{"formula": "BaCa2MnPHF4 (0001) surface", "sg": "R-3m", "xc": "r²SCAN", "ionization energy [eV]": 3.3}
{"formula": "chalcopyrite copper gallium diselenide (110) surface", "sg": "I-42d", "xc": "r2SCAN+rVV10", "ionization energy [eV]": 5.3}
{"formula": "lithium metaborate (010) surface", "sg": "Pca2_1", "xc": "r²SCAN", "ionization energy [eV]": 7.0}
{"formula": "LiBa4YIr2O12", "sg": "R-3m", "case": "(0001) surface", "xc": "r²SCAN", "ionization energy [eV]": 3.9}